Relaxed structures from a DFT study of B on C's site next to Si on C's site in SiC (P63mc)

They can include metastable forms and reference structures, such as a clean host or a free molecule. Learned potentials proposed many of the starting structures, and made any amorphous part.

A periodic cell (BC198Si201, charge +1), relaxed in r2SCAN:
400
Lattice="15.3893 0 0 -7.6947 13.3275 0 0 0 20.1545" pbc="T T T"
Si 9.23 0.006 -0.001
Si -0.008 10.66 -0.001
Si 9.407 5.516 1.827
B 10.739 7.796 1.839
C 9.227 0.011 1.892
C -1.509 2.638 1.89
C 10.814 2.62 1.89
C 1.554 2.658 1.89
C 4.622 2.669 1.889
C 7.71 2.687 1.886
C -2.935 5.276 1.885
C 0.051 5.324 1.887
C 3.077 5.336 1.887
C 6.109 5.36 1.887
C -1.515 7.979 1.892
C 1.538 8 1.888
C 4.585 8.012 1.889
C 7.586 8.081 1.891
C -3.1 10.614 1.884
C -0.014 10.66 1.891
C 3.058 10.672 1.888
C 6.114 10.695 1.883
C 9.202 10.666 1.888
C -4.616 13.318 1.888
C -1.543 13.317 1.886
C 4.617 13.318 1.885
C 7.696 13.32 1.889
Si 12.343 1.743 2.522
Si 0.02 1.762 2.522
Si 3.085 1.77 2.521
Si 6.146 1.772 2.526
Si 9.25 1.785 2.534
Si -1.446 4.41 2.522
Si 1.562 4.435 2.522
Si 4.589 4.448 2.523
Si 0.019 7.1 2.522
Si 3.064 7.113 2.522
Si 6.097 7.135 2.541
Si -1.541 9.749 2.526
Si 1.528 9.775 2.52
Si 4.589 9.788 2.522
Si 7.625 9.847 2.529
Si -6.161 12.445 2.522
Si -3.092 12.425 2.526
Si -0.001 12.435 2.522
Si 3.071 12.444 2.521
Si 6.146 12.452 2.523
Si 11.029 4.325 2.624
Si 7.539 4.428 2.61
Si -3.006 7.037 2.563
Si -4.675 9.789 2.56
Si 9.072 7.495 2.757
C 0.011 1.77 4.418
C 3.085 1.772 4.416
C 6.159 1.776 4.417
C 9.24 1.786 4.428
C 12.321 1.772 4.421
C -1.514 4.432 4.423
C 1.55 4.437 4.419
C 4.616 4.445 4.419
C 0.005 7.102 4.42
C 3.073 7.109 4.419
C 6.142 7.116 4.437
C -4.624 9.775 4.438
C -1.542 9.765 4.421
C 1.534 9.774 4.417
C 4.607 9.779 4.419
C 7.678 9.785 4.429
C -6.155 12.435 4.418
C -3.078 12.432 4.416
C 0 12.439 4.417
C 3.076 12.443 4.417
C 6.153 12.443 4.419
C 7.672 4.442 4.465
C 10.819 4.426 4.487
C -3.061 7.087 4.46
C 9.192 7.158 4.54
Si 9.233 0 5.045
Si -1.525 2.658 5.048
Si 1.546 2.662 5.043
Si 4.618 2.665 5.045
Si 0.015 5.327 5.049
Si 3.077 5.333 5.047
Si 1.537 7.998 5.045
Si -3.071 10.66 5.05
Si -0.002 10.66 5.043
Si 3.069 10.667 5.044
Si -7.694 13.326 5.045
Si -4.616 13.324 5.044
Si -1.537 13.323 5.042
Si 4.616 13.326 5.048
Si 10.789 2.647 5.077
Si 7.695 2.654 5.064
Si -3.038 5.32 5.089
Si 6.135 5.342 5.075
Si 9.242 5.324 5.057
Si -4.591 8.001 5.085
Si -1.527 7.99 5.059
Si 4.598 8.006 5.053
Si 7.642 8.028 5.121
Si 6.138 10.674 5.053
Si 9.223 10.668 5.06
C 6.155 0 6.929
C 9.232 0 6.932
C 12.31 0 6.934
C -1.534 2.661 6.934
C 1.543 2.663 6.93
C 4.619 2.666 6.93
C 7.695 2.663 6.942
C 0.007 5.33 6.935
C 3.08 5.333 6.933
C 6.15 5.337 6.949
C 9.237 5.331 6.938
C -1.532 7.997 6.943
C 1.538 7.998 6.933
C 4.609 8.002 6.939
C -3.077 10.66 6.934
C -0.001 10.662 6.93
C 3.073 10.665 6.932
C 6.148 10.665 6.938
C 9.23 10.662 6.939
C -7.694 13.325 6.931
C -4.616 13.325 6.929
C 10.777 2.656 6.952
C -3.062 5.327 6.961
C -4.61 7.998 6.956
C 7.675 8.009 6.978
Si 1.54 0.887 7.562
Si 4.617 0.888 7.561
Si 7.694 0.885 7.567
Si 10.772 0.882 7.573
Si 13.851 0.886 7.565
Si 9.237 3.55 7.572
Si 12.319 3.547 7.577
Si 0.005 3.552 7.564
Si 3.079 3.555 7.563
Si 6.154 3.553 7.569
Si -1.527 6.22 7.577
Si 1.542 6.221 7.565
Si 4.61 6.225 7.573
Si 7.692 6.22 7.577
Si 10.782 6.216 7.577
Si -3.068 8.887 7.576
Si 0.003 8.888 7.568
Si 3.071 8.889 7.567
Si 6.137 8.896 7.588
Si 9.233 8.889 7.579
Si -4.616 11.551 7.565
Si -1.538 11.551 7.563
Si 1.536 11.551 7.564
Si 4.61 11.553 7.567
Si 7.69 11.552 7.568
C 1.539 0.888 9.455
C 4.617 0.888 9.454
C 7.694 0.887 9.458
C 10.772 0.885 9.462
C 13.85 0.886 9.457
C 0.002 3.553 9.456
C 3.079 3.555 9.455
C 6.155 3.554 9.458
C 9.234 3.553 9.46
C 12.315 3.55 9.464
C -1.533 6.221 9.465
C 1.541 6.222 9.457
C 4.615 6.223 9.462
C 7.695 6.219 9.463
C 10.775 6.218 9.463
C -3.074 8.886 9.463
C 0.002 8.887 9.459
C 3.075 8.888 9.459
C 6.148 8.89 9.471
C 9.234 8.886 9.464
C -4.616 11.551 9.456
C -1.538 11.551 9.455
C 1.537 11.551 9.457
C 4.613 11.552 9.459
C 7.692 11.55 9.459
Si 0 0 10.08
Si 3.078 0 10.078
Si 6.155 0 10.079
Si 12.311 -0.001 10.082
Si -1.535 2.662 10.08
Si 1.54 2.665 10.079
Si 4.616 2.665 10.078
Si 7.694 2.664 10.08
Si 10.774 2.662 10.082
Si -3.073 5.329 10.082
Si 0.005 5.331 10.081
Si 3.077 5.332 10.081
Si 6.153 5.331 10.081
Si 9.235 5.33 10.082
Si -4.614 7.997 10.082
Si -1.534 7.998 10.084
Si 1.539 7.998 10.082
Si 4.61 8 10.087
Si 7.691 7.999 10.083
Si -6.156 10.665 10.081
Si -3.076 10.664 10.081
Si 0 10.663 10.081
Si 3.075 10.664 10.082
Si 6.151 10.666 10.085
Si 1.538 13.326 10.082
C 0 0 11.966
C 3.078 0.001 11.965
C 6.156 0 11.965
C 9.233 -0.001 11.968
C 12.312 -0.001 11.968
C -1.535 2.663 11.964
C 1.541 2.665 11.966
C 4.616 2.665 11.964
C 7.694 2.664 11.965
C 10.773 2.664 11.966
C -3.074 5.33 11.965
C 0.004 5.33 11.965
C 3.077 5.331 11.967
C 6.153 5.331 11.965
C 9.234 5.331 11.964
C -4.616 7.998 11.965
C -1.536 7.998 11.968
C 1.539 7.997 11.968
C 4.613 7.998 11.97
C 7.692 7.999 11.966
C -6.156 10.665 11.964
C -3.076 10.664 11.965
C 0 10.663 11.968
C 3.076 10.663 11.969
C 6.153 10.665 11.969
Si 0.003 1.776 12.596
Si 3.078 1.777 12.596
Si 6.154 1.776 12.593
Si 9.233 1.776 12.594
Si 12.315 1.776 12.593
Si -1.533 4.439 12.589
Si 1.541 4.441 12.596
Si 4.614 4.441 12.592
Si 7.693 4.442 12.589
Si 10.774 4.441 12.589
Si -3.075 7.109 12.59
Si 0.002 7.107 12.596
Si 3.076 7.108 12.598
Si 6.152 7.109 12.592
Si 9.233 7.109 12.588
Si -4.617 9.778 12.589
Si -1.538 9.775 12.596
Si 1.538 9.774 12.598
Si 4.614 9.776 12.598
Si 7.693 9.778 12.591
Si -6.155 12.442 12.594
Si -3.078 12.441 12.595
Si -0.001 12.439 12.598
Si 3.077 12.44 12.598
Si 6.156 12.441 12.598
C 0.004 1.776 14.49
C 3.078 1.776 14.491
C 6.152 1.775 14.486
C 9.233 1.777 14.487
C 12.317 1.776 14.485
C -1.528 4.437 14.477
C 1.542 4.44 14.49
C 4.612 4.44 14.484
C 7.691 4.441 14.48
C 10.775 4.441 14.48
C -3.075 7.108 14.48
C 0.002 7.106 14.489
C 3.076 7.108 14.492
C 6.151 7.109 14.483
C 9.231 7.111 14.478
C -4.617 9.781 14.479
C -1.539 9.774 14.49
C 1.537 9.774 14.493
C 4.615 9.776 14.492
C 7.693 9.78 14.482
C -6.155 12.443 14.488
C -3.078 12.441 14.489
C -0.001 12.439 14.493
C 3.077 12.44 14.493
C 6.156 12.441 14.492
Si 0.001 0.001 15.112
Si 3.078 0.001 15.112
Si 6.155 0 15.112
Si 9.232 0.001 15.112
Si 12.312 0.001 15.112
Si -1.534 2.664 15.108
Si 1.541 2.664 15.113
Si 4.616 2.665 15.11
Si 7.69 2.663 15.098
Si 10.778 2.663 15.097
Si -3.064 5.325 15.084
Si 0.004 5.329 15.109
Si 3.077 5.33 15.111
Si 6.148 5.329 15.095
Si 9.231 5.33 15.088
Si -4.616 8.004 15.086
Si -1.537 7.995 15.105
Si 1.538 7.997 15.113
Si 4.614 7.998 15.11
Si 7.69 8.004 15.089
Si -6.156 10.667 15.102
Si -3.078 10.665 15.106
Si -0.001 10.662 15.114
Si 3.075 10.664 15.114
Si 6.154 10.665 15.11
C 0.001 0 17.002
C 3.078 0 17.003
C 6.154 0 17.004
C 9.232 0.002 17.004
C 12.312 0.001 17.001
C -1.532 2.662 16.999
C 1.542 2.664 17.004
C 4.617 2.665 17.002
C 7.686 2.661 16.984
C 10.783 2.66 16.982
C -3.052 5.318 16.959
C 0.007 5.328 16.999
C 3.078 5.33 17.001
C 6.143 5.329 16.979
C 9.23 5.331 16.977
C -4.616 8.009 16.966
C -1.535 7.994 16.992
C 1.537 7.997 17.003
C 4.612 7.999 17
C 7.685 8.01 16.969
C -6.158 10.668 16.99
C -3.079 10.665 16.995
C -0.003 10.663 17.005
C 3.073 10.665 17.004
C 6.152 10.666 17
Si 10.81 6.221 17.537
Si 1.54 0.887 17.632
Si 4.616 0.889 17.631
Si 7.692 0.889 17.629
Si 10.773 0.887 17.628
Si 13.852 0.887 17.63
Si 9.236 3.53 17.577
Si 0.005 3.552 17.631
Si 3.079 3.554 17.631
Si 6.154 3.557 17.62
Si 12.319 3.551 17.615
Si -1.529 6.217 17.619
Si 1.541 6.22 17.629
Si 4.612 6.223 17.625
Si 7.669 6.239 17.569
Si -3.071 8.887 17.608
Si -0.002 8.885 17.631
Si 3.073 8.888 17.631
Si 6.148 8.891 17.622
Si 9.224 8.89 17.597
Si -4.619 11.549 17.626
Si -1.542 11.55 17.631
Si 1.534 11.553 17.634
Si 4.612 11.553 17.629
Si 7.692 11.552 17.627
C 10.835 6.213 19.39
C 1.54 0.885 19.531
C 4.615 0.889 19.53
C 7.69 0.895 19.532
C 10.772 0.891 19.528
C 13.852 0.884 19.528
C 9.239 3.524 19.466
C 12.323 3.546 19.518
C 0.008 3.55 19.529
C 3.081 3.555 19.53
C 6.157 3.562 19.524
C -1.523 6.214 19.52
C 1.545 6.222 19.526
C 4.614 6.226 19.525
C 7.658 6.25 19.452
C -3.071 8.882 19.499
C -0.004 8.884 19.53
C 3.071 8.891 19.528
C 6.144 8.894 19.524
C 9.216 8.889 19.488
C -4.623 11.545 19.528
C -1.548 11.548 19.532
C 7.689 11.549 19.527
C 1.529 11.556 19.532
C 4.606 11.555 19.525
Si 9.247 5.351 19.827
Si 10.763 7.976 20.047
Si 12.31 0 20.148
Si 4.618 2.667 20.149
Si 7.696 2.678 20.135
Si 10.786 2.668 20.142
Si -3.05 5.318 20.133
Si 3.078 5.333 20.149
Si 6.151 5.34 20.135
Si -1.541 7.988 20.15
Si 4.606 8.003 20.149
Si 7.686 8.013 20.128
Si -3.088 10.646 20.138
Si 6.142 10.672 20.144
Si 9.226 10.657 20.139
Si -4.618 13.323 20.149
Si -1.543 13.326 20.147
Si -1.526 2.657 20.151
Si 1.545 2.662 20.152
Si 0.016 5.327 20.15
Si 1.536 7.998 20.151
Si 3.068 10.667 20.151
Si -7.694 13.325 20.15

A periodic cell (BC198Si201, net moment 1 μB), relaxed in r2SCAN:
400
Lattice="15.3893 0 0 -7.6947 13.3275 0 0 0 20.1545" pbc="T T T"
Si 0 -0.001 -0.001
Si 9.232 0.003 -0.001
Si -1.533 2.662 -0.001
Si 1.541 2.664 0
Si 4.616 2.665 -0.001
Si 0.008 5.331 -0.002
Si -1.541 7.995 -0.001
Si 1.538 7.998 -0.002
Si -0.004 10.661 -0.001
Si -4.618 13.324 -0.001
C -0.002 0.001 1.89
C 9.231 0.003 1.891
C -1.519 2.647 1.892
C 7.676 2.63 1.888
C 10.81 2.61 1.891
C 1.546 2.661 1.891
C 4.613 2.664 1.891
C -2.961 5.294 1.89
C 0.038 5.328 1.888
C 3.065 5.334 1.888
C 6.089 5.343 1.89
Si 9.29 5.393 1.856
B -4.588 7.964 1.863
C -1.504 7.989 1.892
C 1.545 8 1.888
C 4.597 8.005 1.89
C 7.608 8.071 1.892
C -3.074 10.663 1.887
C -0.004 10.661 1.89
C 3.068 10.666 1.888
C 6.127 10.688 1.886
C 9.21 10.683 1.892
C -4.618 13.325 1.891
C -1.545 13.313 1.887
C 4.621 13.313 1.886
Si 12.337 1.741 2.521
Si 0.011 1.768 2.521
Si 3.078 1.772 2.521
Si 6.138 1.751 2.523
Si 9.241 1.776 2.532
Si -1.469 4.424 2.521
Si 1.55 4.439 2.522
Si 4.578 4.445 2.521
Si 0.019 7.106 2.52
Si 3.07 7.111 2.521
Si 6.121 7.123 2.534
Si -4.637 9.811 2.545
Si -1.54 9.762 2.522
Si 1.534 9.774 2.519
Si 4.602 9.782 2.52
Si 7.65 9.828 2.524
Si -6.162 12.447 2.521
Si -3.083 12.434 2.523
Si -0.001 12.434 2.521
Si 3.075 12.439 2.52
Si 6.151 12.446 2.521
Si 11.006 4.33 2.615
Si 7.505 4.362 2.609
Si -3.023 7.071 2.551
Si 9.147 7.413 2.682
C 0.006 1.773 4.419
C 3.079 1.774 4.417
C 6.153 1.771 4.42
C 9.236 1.783 4.429
C 12.319 1.77 4.421
C -1.519 4.435 4.423
C 1.545 4.439 4.419
C 4.61 4.443 4.42
C 0.006 7.105 4.42
C 3.076 7.108 4.419
C 6.149 7.11 4.433
C -4.619 9.79 4.441
C -1.541 9.769 4.421
C 1.537 9.774 4.417
C 4.612 9.777 4.419
C 7.684 9.784 4.426
C -6.157 12.44 4.419
C -3.078 12.438 4.419
C 0 12.438 4.418
C 3.077 12.441 4.418
C 6.154 12.441 4.419
C 7.66 4.427 4.475
C 10.816 4.424 4.485
C -3.06 7.091 4.457
C 9.206 7.151 4.518
Si 0 -0.001 5.043
Si 9.233 -0.001 5.043
Si -1.53 2.661 5.045
Si 1.542 2.663 5.042
Si 4.615 2.664 5.043
Si 0.01 5.33 5.046
Si 3.075 5.332 5.045
Si 9.235 5.328 5.042
Si 1.539 7.997 5.043
Si 4.608 8.001 5.047
Si -3.075 10.664 5.049
Si -0.002 10.66 5.041
Si 3.073 10.664 5.041
Si 6.147 10.669 5.048
Si -4.617 13.326 5.042
Si -1.54 13.322 5.044
Si 4.617 13.325 5.045
Si 10.785 2.65 5.072
Si 7.688 2.65 5.067
Si -3.046 5.326 5.082
Si 6.135 5.336 5.071
Si -4.598 8.007 5.067
Si -1.531 7.991 5.054
Si 7.665 8.019 5.095
Si -6.16 10.668 5.053
C 0 -0.001 6.932
C 3.078 -0.001 6.93
C -1.536 2.663 6.934
C 1.541 2.664 6.931
C 4.617 2.665 6.931
C 7.694 2.658 6.947
C 0.004 5.331 6.935
C 3.078 5.333 6.934
C 6.148 5.335 6.95
C 9.235 5.329 6.934
C -1.532 7.998 6.942
C 1.539 7.998 6.932
C 4.612 8 6.937
C -3.075 10.663 6.937
C 0 10.662 6.931
C 3.075 10.663 6.931
C 6.15 10.664 6.936
C 9.23 10.664 6.939
C -1.539 13.326 6.932
C 1.538 13.326 6.933
C 4.616 13.326 6.934
C 10.775 2.655 6.951
C -3.065 5.328 6.959
C -4.609 8 6.951
C 7.679 8.007 6.965
Si 1.539 0.888 7.561
Si 4.617 0.887 7.561
Si 7.694 0.883 7.569
Si 10.772 0.882 7.571
Si 13.851 0.887 7.563
Si 12.316 3.549 7.573
Si 0.002 3.553 7.562
Si 3.078 3.554 7.562
Si 6.153 3.553 7.568
Si 9.235 3.551 7.568
Si -1.53 6.222 7.574
Si 1.54 6.221 7.564
Si 4.611 6.224 7.571
Si 7.693 6.22 7.57
Si 10.777 6.219 7.569
Si -3.071 8.887 7.572
Si 0.003 8.887 7.566
Si 3.074 8.888 7.564
Si 6.144 8.892 7.579
Si 9.234 8.888 7.572
Si 1.537 11.55 7.562
Si -4.616 11.55 7.563
Si -1.538 11.55 7.564
Si 4.613 11.552 7.564
Si 7.691 11.552 7.566
C 1.539 0.888 9.455
C 4.617 0.888 9.455
C 7.695 0.886 9.46
C 10.772 0.885 9.462
C 13.85 0.887 9.457
C 0.001 3.554 9.456
C 3.078 3.555 9.456
C 6.155 3.553 9.459
C 9.234 3.553 9.46
C 12.314 3.551 9.463
C -1.534 6.221 9.464
C 1.54 6.221 9.457
C 4.614 6.223 9.462
C 7.694 6.219 9.461
C 10.773 6.219 9.46
C -3.074 8.886 9.463
C 0.002 8.887 9.459
C 3.076 8.887 9.458
C 6.149 8.889 9.467
C 9.234 8.887 9.462
C -4.616 11.551 9.457
C -1.537 11.551 9.457
C 1.538 11.55 9.457
C 4.614 11.551 9.458
C 7.692 11.551 9.459
Si -0.001 0 10.079
Si 3.078 0 10.078
Si 6.155 -0.001 10.08
Si -1.537 2.663 10.079
Si 1.539 2.665 10.078
Si 4.615 2.665 10.078
Si 7.694 2.664 10.079
Si 10.773 2.663 10.08
Si -3.075 5.33 10.08
Si 0.003 5.331 10.08
Si 3.076 5.332 10.08
Si 6.154 5.332 10.079
Si 9.234 5.331 10.08
Si -4.615 7.997 10.079
Si -1.535 7.998 10.082
Si 1.539 7.998 10.081
Si 4.612 7.999 10.084
Si 7.693 7.999 10.08
Si -6.156 10.664 10.079
Si -3.076 10.664 10.08
Si 0.001 10.663 10.081
Si 3.076 10.663 10.081
Si 6.152 10.665 10.083
Si 1.538 13.325 10.082
Si 4.617 13.326 10.081
C 0 0.001 11.967
C 3.078 0.001 11.965
C 6.155 0 11.966
C 12.312 -0.001 11.968
C -1.536 2.664 11.965
C 1.54 2.665 11.966
C 4.615 2.665 11.964
C 7.694 2.664 11.965
C 10.773 2.664 11.966
C -3.076 5.33 11.965
C 0.003 5.331 11.966
C 3.076 5.331 11.967
C 6.153 5.331 11.965
C 9.233 5.331 11.964
C -4.616 7.998 11.964
C -1.536 7.998 11.968
C 1.539 7.997 11.968
C 4.614 7.998 11.969
C 7.693 7.998 11.965
C -6.156 10.665 11.964
C -3.077 10.664 11.966
C 0 10.663 11.968
C 3.077 10.663 11.969
C 6.153 10.665 11.968
C 1.538 13.326 11.969
Si 0.001 1.777 12.597
Si 3.077 1.777 12.596
Si 6.153 1.776 12.593
Si 9.233 1.776 12.594
Si 12.314 1.776 12.594
Si -1.535 4.44 12.591
Si 1.54 4.441 12.597
Si 4.614 4.441 12.593
Si 7.693 4.442 12.59
Si 10.773 4.442 12.59
Si -3.076 7.109 12.591
Si 0.002 7.107 12.596
Si 3.077 7.108 12.598
Si 6.153 7.109 12.592
Si 9.233 7.109 12.589
Si -4.617 9.777 12.59
Si -1.539 9.775 12.597
Si 1.538 9.774 12.598
Si 4.615 9.775 12.598
Si 7.694 9.777 12.592
Si -6.156 12.441 12.595
Si -3.078 12.441 12.596
Si -0.001 12.439 12.598
Si 3.078 12.439 12.598
Si 6.156 12.441 12.598
C 0.002 1.776 14.491
C 3.077 1.777 14.491
C 6.151 1.775 14.485
C 9.233 1.776 14.487
C 12.316 1.775 14.485
C -1.531 4.438 14.48
C 1.54 4.441 14.491
C 4.612 4.44 14.484
C 7.691 4.441 14.481
C 10.774 4.442 14.481
C -3.076 7.109 14.481
C 0.002 7.107 14.489
C 3.077 7.108 14.492
C 6.152 7.108 14.483
C 9.232 7.11 14.479
C -4.617 9.78 14.48
C -1.539 9.775 14.49
C 1.538 9.774 14.493
C 4.616 9.775 14.492
C 7.693 9.78 14.482
C -6.156 12.443 14.488
C -3.079 12.442 14.489
C -0.001 12.44 14.492
C 3.078 12.44 14.493
C 6.156 12.441 14.492
Si 0.001 0.001 15.114
Si 3.077 0.001 15.114
Si 6.154 0 15.113
Si 9.233 0 15.113
Si 12.312 0.001 15.113
Si -1.536 2.665 15.111
Si 1.54 2.665 15.115
Si 4.615 2.665 15.112
Si 7.689 2.663 15.1
Si 10.778 2.663 15.1
Si -3.068 5.327 15.092
Si 0.002 5.33 15.111
Si 3.077 5.33 15.113
Si 6.149 5.329 15.098
Si 9.231 5.331 15.094
Si -4.616 8.004 15.093
Si -1.537 7.996 15.108
Si 1.538 7.997 15.115
Si 4.615 7.997 15.112
Si 7.692 8.003 15.094
Si -6.156 10.667 15.106
Si -3.079 10.666 15.108
Si -0.001 10.662 15.115
Si 3.076 10.663 15.115
Si 6.155 10.664 15.112
C 0 0.001 17.003
C 3.077 0 17.004
C 6.154 0 17.002
C 9.233 0.001 17.002
C 12.312 0 17.002
C -1.535 2.664 17
C 1.54 2.665 17.004
C 4.615 2.665 17.002
C 7.685 2.66 16.983
C 10.782 2.659 16.982
C -3.058 5.322 16.968
C 0.004 5.329 17
C 3.077 5.33 17.002
C 6.143 5.327 16.98
C 9.23 5.33 16.981
C -4.615 8.01 16.97
C -1.534 7.995 16.992
C 1.539 7.997 17.003
C 4.614 7.998 17
C 7.687 8.009 16.971
C -6.157 10.668 16.992
C -3.078 10.668 16.993
C -0.001 10.663 17.003
C 3.076 10.663 17.003
C 6.154 10.666 17
Si 1.539 0.888 17.635
Si 4.616 0.888 17.634
Si 7.692 0.887 17.63
Si 10.774 0.887 17.63
Si 13.851 0.888 17.633
Si 9.234 3.529 17.583
Si 0.002 3.554 17.634
Si 3.078 3.554 17.634
Si 6.154 3.556 17.624
Si 12.315 3.554 17.622
Si -1.534 6.219 17.625
Si 1.539 6.22 17.632
Si 4.613 6.221 17.628
Si 7.669 6.237 17.579
Si 10.803 6.226 17.559
Si -3.07 8.89 17.614
Si -0.001 8.885 17.633
Si 3.076 8.887 17.633
Si 6.152 8.89 17.627
Si 9.226 8.89 17.608
Si -4.618 11.549 17.631
Si -1.541 11.55 17.632
Si 1.536 11.552 17.635
Si 4.614 11.552 17.631
Si 7.694 11.552 17.632
C 10.823 6.223 19.414
C 1.539 0.887 19.532
C 4.615 0.889 19.531
C 7.691 0.889 19.528
C 10.773 0.888 19.527
C 13.851 0.887 19.529
C 9.235 3.516 19.464
C 0.004 3.553 19.53
C 3.079 3.555 19.531
C 6.155 3.558 19.526
C 12.317 3.551 19.523
C -1.529 6.218 19.523
C 1.541 6.222 19.526
C 4.612 6.223 19.526
C 7.656 6.247 19.456
C -3.064 8.892 19.496
C 0 8.885 19.529
C 3.075 8.888 19.528
C 6.148 8.892 19.525
C 9.218 8.892 19.492
C -4.619 11.548 19.529
C -1.542 11.55 19.528
C 1.535 11.553 19.531
C 4.611 11.553 19.526
C 7.691 11.552 19.528
Si 9.243 5.345 19.854
Si 7.692 2.668 20.142
Si 10.781 2.665 20.146
Si -3.065 5.328 20.144
Si 6.15 5.336 20.143
Si 7.691 8.01 20.14
Si 10.772 7.993 20.085
Si -3.08 10.654 20.147
Si 6.148 10.669 20.149
Si 9.229 10.658 20.149
Si 3.075 5.333 20.152
Si 4.612 8.001 20.152
Si 3.073 10.665 20.152
Si -1.542 13.324 20.15
Si 4.617 13.326 20.151
